Simulation summary

PBE0@PBE run on GeSi5 (Imm2), (100) surface, 7.8 Å film, hydrogen-capped finished: ionization potential = 5.41 eV